DFT results

HISS gives a neutral vacancy on the silver sublattice (site 1 of 3) in Ag5 Ir1 Sc6 in #12 (36-atom cell) a density of states N(E) averaged over approximately EF ± 0.4 eV of 0.526 states/eV per atom.
DFT-r2SCAN gives a neutral Ag vacancy (14-fold site) in SrAg9Zn3 in P-1 (26-atom cell) a density of states N(E) averaged over approximately EF ± 0.4 eV of 0.318 states/eV per atom.
DFT-HSE06 gives Pt2 Se7 Te1 Ti2 in #6 a density of states N(E) averaged over approximately EF ± 0.4 eV of 0.194 states/eV per atom.
r²SCAN+SOC gives lutetium on the gold site in L12 Au₃Cu (1 in 24) a density of states N(E) averaged over approximately EF ± 0.4 eV of 0.315 states/eV per atom.
DFT-r2SCAN gives nickel on the copper site in Al3 Cu1 Y2 in #156 (1 in 4) a density of states N(E) averaged over approximately EF ± 0.4 eV of 0.515 states/eV per atom.
DFT-r2SCAN predicts that Al8 Ca1 Y3 in #160 has a density of states N(E) averaged over approximately EF ± 0.4 eV of 0.498 states/eV per atom.
r²SCAN-L gives a neutral vacancy on the aluminum sublattice (site 3 of 6) in Ag1 Al6 Ni1 Ti4 in #44 (24-atom cell) a density of states N(E) averaged over approximately EF ± 0.4 eV of 0.798 states/eV per atom.
vdW-DF3-opt2 gives La4In2O in I4/mmm a density of states N(E) averaged over approximately EF ± 0.4 eV of 0.958 states/eV per atom.
DFT-HSE06 gives neutral antisite cobalt on the silicon sublattice in Co1 Si2 Ti2 in #127 (30-atom cell) a density of states N(E) averaged over approximately EF ± 0.4 eV of 0.320 states/eV per atom.
DFT-PBEsol gives a neutral vacancy on the nickel sublattice in Ni1 Si2 Ti1 V2 in #166 (24-atom cell) a density of states N(E) averaged over approximately EF ± 0.4 eV of 1.032 states/eV per atom.
DFT-PBEsol gives neutral antisite zirconium on the nickel sublattice (5-fold site) in Ni3 Pt1 Si4 Zr2 in #115 (40-atom cell) a density of states N(E) averaged over approximately EF ± 0.4 eV of 0.526 states/eV per atom.
r²SCAN+rVV10 predicts that Au substituting for Ru (site 2 of 2) in 6H-BaRuO3 in P63/mmc (1 in 6) has a density of states N(E) averaged over approximately EF ± 0.4 eV of 0.635 states/eV per atom.